Nb₃Pd (Pm-3n) / r²SCAN, at 300 K with vibrations / vibrationally corrected r²SCAN volume at 300 K 17.43 A^3/atom